First-principles data

Task: estimate the r²SCAN result for an O atom (bonded to 2 In and 1 Zn; 3.53 Å from the defect) at an O vacancy holding two H (charge 0; as two H on metals; the missing O was bonded to 4 In; nearest metals In at 2.2 Å, In at 2.3 Å, In at 2.4 Å, In at 2.8 Å and Zn at 3.0 Å) in amorphous In-Ga-Zn oxide (In:Ga:Zn = 2:1:3) (remark: such values missed their lab check; a learned potential made the glass).
Answer: ¹⁷O NMR quadrupolar coupling parameter C_Q 3.94 MHz and electric field gradient asymmetry parameter 0.72

Q: What does r²SCAN give for an O atom (bonded to 1 In, 2 Ga and 1 Zn at 1.87 to 2.31 Å) in amorphous In-Ga-Zn-O (In:Ga:Zn = 2:3:1) (defect-free, quenched sample 5) (remark: such values missed their lab check; a learned potential made the glass)?
A: The ¹⁷O NMR quadrupolar coupling parameter C_Q is 2.92 MHz and the electric field gradient asymmetry parameter is 0.12.

Task: estimate the LAK on r2SCAN geometries result for an O atom (bonded to 3 In; 3.23 Å from the defect) at an O vacancy (charge 0; the missing O was bonded to 4 In; nearest metals In at 1.5 Å, In at 2.2 Å, In at 2.2 Å, In at 2.5 Å and In at 3.7 Å) in amorphous indium gallium oxide with an atomic In:Ga ratio of 3:1 (remark: such values missed their lab check; a learned potential made the glass).
Answer: ¹⁷O NMR quadrupolar coupling parameter C_Q 3.92 MHz

Q: What does r²SCAN give for an O atom (bonded to 1 In and 2 Ga; 2.63 Å from the defect) at an O vacancy holding one H (charge +1; as H on metal; the missing O was bonded to 3 Ga; nearest metals Ga at 1.7 Å, Ga at 1.9 Å, Ga at 2.2 Å, In at 3.2 Å and Ga at 3.7 Å) in amorphous indium gallium oxide with an atomic In:Ga ratio of 1:2 (remark: such values missed their lab check; a learned potential made the glass; includes a lasting rearrangement of the glass)?
A: The ¹⁷O NMR quadrupolar coupling parameter C_Q is 5.44 MHz and the electric field gradient asymmetry parameter is 0.81.

Task: estimate the LAK on r2SCAN geometries result for an O atom (bonded to 4 Ga; to 3 Ga without the defect; 2.56 Å from the defect) at interstitial H (charge -1; as H on metal; nearest metals Zn at 1.7 Å, Ga at 1.7 Å, Zn at 2.8 Å, Ga at 3.1 Å and Ga at 3.1 Å) in amorphous gallium zinc oxide with an atomic Ga:Zn ratio of 5:1 (remark: such values missed their lab check; a learned potential made the glass; usually not the lowest form at this charge; the sign means little, as η is near 1).
Answer: ¹⁷O NMR quadrupolar coupling parameter C_Q -1.61 MHz

Task: estimate the LAK on r2SCAN geometries result for an O atom (neighbours Ga at 1.89 Å (which has 4 O), Ga at 1.93 Å (3 O), Zn at 2.02 Å (5 O), In at 2.35 Å (5 O); 2.51 Å from the defect) at an O vacancy holding one H (charge +1; as H on metal; the missing O was bonded to 2 In, 1 Ga and 1 Zn; nearest metals Ga at 1.9 Å, Zn at 2.1 Å, In at 2.3 Å, In at 2.7 Å and In at 3.2 Å) in amorphous In-Ga-Zn-O (In:Ga:Zn = 3:2:1) (remark: such values missed their lab check; a learned potential made the glass; the sign means little, as η is near 1).
Answer: ¹⁷O NMR quadrupolar coupling parameter C_Q -3.07 MHz and electric field gradient asymmetry parameter 0.97

Task: estimate the HSE06 on r2SCAN geometries result for an O atom (bonded to 2 In and 1 Ga; to 3 In and 1 Ga without the defect; 2.85 Å from the defect) at an O vacancy holding one H (charge +1; as H on metal; the missing O was bonded to 1 In and 2 Ga; nearest metals Ga at 1.9 Å, Ga at 2.5 Å, In at 2.6 Å, In at 2.9 Å and Ga at 3.6 Å) in amorphous indium gallium oxide with an atomic In:Ga ratio of 2:1 (remark: such values missed their lab check; a learned potential made the glass).
Answer: ¹⁷O NMR quadrupolar coupling parameter C_Q 4.90 MHz

Q: What does LAK on r2SCAN geometries give for an O atom (bonded to 3 In; 3.05 Å from the defect) at interstitial H (charge -1; as H on metal; nearest metals In at 1.8 Å, In at 2.3 Å, In at 2.4 Å, In at 3.6 Å and In at 3.7 Å) in amorphous indium zinc oxide with an atomic In:Zn ratio of 5:1 (remark: such values missed their lab check; a learned potential made the glass; usually not the lowest form at this charge; includes a lasting rearrangement of the glass)?
A: The ¹⁷O NMR quadrupolar coupling parameter C_Q is 4.58 MHz.

Task: estimate the r²SCAN result for an O atom (bonded to 3 Ga; 2.62 Å from the defect) at an O vacancy holding one H (charge -1; as H on metal; the missing O was bonded to 3 Ga; nearest metals Ga at 1.2 Å, Ga at 1.8 Å, Ga at 2.8 Å, Ga at 2.9 Å and Zn at 3.5 Å) in amorphous gallium zinc oxide with an atomic Ga:Zn ratio of 2:1 (remark: such values missed their lab check; a learned potential made the glass; metals trap two of the electrons).
Answer: ¹⁷O NMR quadrupolar coupling parameter C_Q 5.17 MHz and electric field gradient asymmetry parameter 0.31

Task: estimate the HSE06 on r2SCAN geometries result for an O atom (bonded to 3 Ga at 1.85 to 1.89 Å) (the lower in coupling of 2 such) in amorphous Ga₂O₃ (defect-free, quenched sample 8) (remark: such values missed their lab check; a learned potential made the glass).
Answer: ¹⁷O NMR quadrupolar coupling parameter C_Q 6.39 MHz

Task: estimate the r²SCAN result for an O atom (bonded to 1 Ga and 2 Zn; 3.40 Å from the defect) at interstitial H (charge -1; as H on metal; nearest metals Zn at 1.6 Å, Ga at 1.8 Å, Zn at 2.9 Å, Ga at 3.0 Å and Ga at 3.3 Å) in amorphous In-Ga-Zn-O (In:Ga:Zn = 1:1:2) (remark: such values missed their lab check; a learned potential made the glass; usually not the lowest form at this charge; includes a lasting rearrangement of the glass).
Answer: ¹⁷O NMR quadrupolar coupling parameter C_Q -4.65 MHz and electric field gradient asymmetry parameter 0.79

Task: estimate the r²SCAN result for an O atom (bonded to 2 In and 3 Zn at 2.00 to 2.49 Å) in amorphous In-Zn oxide (In:Zn = 1:2) (defect-free, quenched sample 3) (remark: such values missed their lab check; a learned potential made the glass).
Answer: ¹⁷O NMR quadrupolar coupling parameter C_Q 3.15 MHz and electric field gradient asymmetry parameter 0.30

Task: estimate the HSE06 on r2SCAN geometries result for an O atom (bonded to 4 In at 2.10 to 2.34 Å) (the lower in coupling of 2 such) in amorphous In₂O₃ (defect-free, quenched sample 6) (remark: such values missed their lab check; a learned potential made the glass).
Answer: ¹⁷O NMR quadrupolar coupling parameter C_Q -1.70 MHz

Q: What does LAK on r2SCAN geometries give for an O atom (bonded to 4 In; 3.09 Å from the defect) at an O vacancy (charge +2; the missing O was bonded to 3 In and 1 Zn; nearest metals In at 2.3 Å, In at 2.3 Å, In at 2.6 Å, Zn at 2.7 Å and In at 3.3 Å) in amorphous In-Zn oxide (In:Zn = 2:1) (remark: such values missed their lab check; a learned potential made the glass; includes a lasting rearrangement of the glass)?
A: The ¹⁷O NMR quadrupolar coupling parameter C_Q is 2.24 MHz.

Q: What does LAK on r2SCAN geometries give for an O atom (bonded to 1 In, 1 Ga and 2 Zn; 3.60 Å from the defect) at two interstitial H from a split H2 (charge 0; as one H on metal and a hydroxyl; the metals nearest to either H are Zn at 1.6 Å, Ga at 2.4 Å, Zn at 2.5 Å, Ga at 2.6 Å and Zn at 2.7 Å) in low-density amorphous structure of InGaZnO₄ at 5.53 grams per cubic centimetre (remark: such values missed their lab check; a learned potential made the glass)?
A: The ¹⁷O NMR quadrupolar coupling parameter C_Q is 3.46 MHz.

Q: What does r²SCAN give for an O atom (bonded to 3 Ga at 1.85 to 1.99 Å) in amorphous indium gallium oxide with an atomic In:Ga ratio of 1:5 (defect-free, quenched sample 7) (remark: such values missed their lab check; a learned potential made the glass)?
A: The ¹⁷O NMR quadrupolar coupling parameter C_Q is 6.51 MHz and the electric field gradient asymmetry parameter is 0.48.

Q: What does r²SCAN give for an O atom (neighbours Ga at 1.86 Å (which has 5 O), Ga at 1.87 Å (4 O), Zn at 1.92 Å (4 O); 3.73 Å from the defect) at interstitial H (charge -1; as H on metal; nearest metals Zn at 1.6 Å, Ga at 1.9 Å, Ga at 3.0 Å, Ga at 3.1 Å and Ga at 3.2 Å) in amorphous In-Ga-Zn oxide (In:Ga:Zn = 1:2:1) (remark: such values missed their lab check; a learned potential made the glass; usually not the lowest form at this charge; the sign means little, as η is near 1)?
A: The ¹⁷O NMR quadrupolar coupling parameter C_Q is 4.41 MHz and the electric field gradient asymmetry parameter is 0.86.

Task: estimate the r²SCAN result for an O atom (bonded to 2 Ga and 1 Zn at 1.87 to 2.11 Å) in amorphous gallium zinc oxide with an atomic Ga:Zn ratio of 1:2 (defect-free, quenched sample 4) (remark: such values missed their lab check; a learned potential made the glass).
Answer: ¹⁷O NMR quadrupolar coupling parameter C_Q 4.91 MHz and electric field gradient asymmetry parameter 0.59

Task: estimate the r²SCAN result for an O atom (bonded to 2 Ga and 1 Zn; 1.81 Å from the defect) at an O vacancy holding two H (charge +2; as one H on metal and a hydroxyl; the missing O was bonded to 2 Ga and 1 Zn; nearest metals Ga at 1.8 Å, Zn at 2.2 Å, Ga at 2.9 Å, Zn at 3.1 Å and Ga at 3.2 Å) in amorphous gallium zinc oxide with an atomic Ga:Zn ratio of 1:1 (remark: such values missed their lab check; a learned potential made the glass).
Answer: ¹⁷O NMR quadrupolar coupling parameter C_Q 4.77 MHz and electric field gradient asymmetry parameter 0.65

Q: What does r²SCAN give for an O atom (bonded to 1 In and 2 Ga at 1.82 to 2.18 Å) in amorphous In-Ga-Zn-O (In:Ga:Zn = 1:4:1) (defect-free, quenched sample 8) (remark: such values missed their lab check; a learned potential made the glass)?
A: The ¹⁷O NMR quadrupolar coupling parameter C_Q is 5.20 MHz and the electric field gradient asymmetry parameter is 0.30.

Q: What does r²SCAN give for an O atom (bonded to 2 In and 1 Ga; 2.77 Å from the defect) at an O vacancy with one H 2.1 Å away (charge -1; as H on metal; the missing O was bonded to 1 In and 2 Ga; the metals nearest to the vacant site are Ga at 1.4 Å, In at 1.7 Å, Ga at 2.5 Å, Ga at 3.4 Å and Ga at 3.4 Å) in amorphous indium gallium oxide with an atomic In:Ga ratio of 1:1 (remark: such values missed their lab check; a learned potential made the glass; the structure isn't a minimum in HSE06; metals trap two of the electrons, and in HSE06 such forms are almost never as stable as charge +1)?
A: The ¹⁷O NMR quadrupolar coupling parameter C_Q is 6.36 MHz and the electric field gradient asymmetry parameter is 0.59.

Q: What does HSE06 on r2SCAN geometries give for an O atom (bonded to 2 In and 2 Ga; 4.00 Å from the defect) at an O vacancy holding one H (charge -1; as H on metal; the missing O was bonded to 2 In and 2 Zn; nearest metals Zn at 1.7 Å, Zn at 1.9 Å, In at 2.4 Å, Zn at 2.5 Å and Ga at 3.2 Å) in amorphous In-Ga-Zn oxide (In:Ga:Zn = 3:1:1) (remark: such values missed their lab check; a learned potential made the glass; it may ionize in a larger cell; metals trap two of the electrons, and in HSE06 such forms are almost never as stable as charge +1; includes a lasting rearrangement of the glass)?
A: The ¹⁷O NMR quadrupolar coupling parameter C_Q is -2.00 MHz.

Task: estimate the HSE06 on r2SCAN geometries result for an O atom (bonded to 2 In and 2 Zn; 3.12 Å from the defect) at an O vacancy holding one H (charge +1; as H on metal; the missing O was bonded to 2 In and 1 Zn; nearest metals Zn at 2.0 Å, In at 2.1 Å, In at 2.5 Å, Zn at 2.8 Å and Zn at 3.2 Å) in amorphous indium zinc oxide with an atomic In:Zn ratio of 1:5 (remark: such values missed their lab check; a learned potential made the glass).
Answer: ¹⁷O NMR quadrupolar coupling parameter C_Q -2.54 MHz

Task: estimate the HSE06 on r2SCAN geometries result for an O atom (bonded to 2 Ga and 1 Zn; 3.42 Å from the defect) at an O vacancy holding one H (charge +1; as H on metal; the missing O was bonded to 1 Ga and 3 Zn; nearest metals Ga at 1.8 Å, Zn at 2.0 Å, Zn at 2.3 Å, Zn at 2.8 Å and Ga at 3.4 Å) in amorphous In-Ga-Zn oxide (In:Ga:Zn = 1:3:6) (remark: such values missed their lab check; a learned potential made the glass).
Answer: ¹⁷O NMR quadrupolar coupling parameter C_Q 4.13 MHz

Q: What does HSE06 on r2SCAN geometries give for an O atom (of a hydroxyl; neighbours In at 2.07 Å (which has 5 O), In at 2.30 Å (6 O), In at 2.47 Å (6 O); H at 1.010 Å; 1.01 Å from the defect) at interstitial H (charge +1; as a hydroxyl; nearest metals In at 2.6 Å, Zn at 2.6 Å, In at 2.6 Å, In at 2.7 Å and In at 3.2 Å) in amorphous indium zinc oxide with an atomic In:Zn ratio of 1:1 (remark: such values missed their lab check; a learned potential made the glass)?
A: The ¹⁷O NMR quadrupolar coupling parameter C_Q is 4.37 MHz and the electric field gradient asymmetry parameter is 0.53.

Q: What does HSE06 on r2SCAN geometries give for an O atom (bonded to 1 In, 1 Ga and 1 Zn; 2.76 Å from the defect) at interstitial H (charge +1; as a hydroxyl; nearest metals In at 2.7 Å, In at 2.7 Å, In at 2.7 Å, In at 3.2 Å and In at 3.2 Å) in amorphous In-Ga-Zn-O (In:Ga:Zn = 10:1:1) (remark: such values missed their lab check; a learned potential made the glass; the structure isn't a minimum in HSE06)?
A: The ¹⁷O NMR quadrupolar coupling parameter C_Q is -4.51 MHz.

Task: estimate the HSE06 on r2SCAN geometries result for an O atom (bonded to 3 In and 1 Zn; 3.52 Å from the defect) at interstitial H (charge -1; as a hydroxyl; nearest metals In at 2.3 Å, Zn at 2.5 Å, In at 2.5 Å, In at 2.7 Å and Zn at 3.0 Å) in amorphous In-Ga-Zn-O (In:Ga:Zn = 5:1:3) (remark: such values missed their lab check; a learned potential made the glass; metals trap two of the electrons, and in HSE06 such forms are almost never as stable as charge +1; includes a lasting rearrangement of the glass).
Answer: ¹⁷O NMR quadrupolar coupling parameter C_Q -2.64 MHz